TaV3Co4Ge4 (space group Cc) by HSE → calculated E_gap 0.0 eV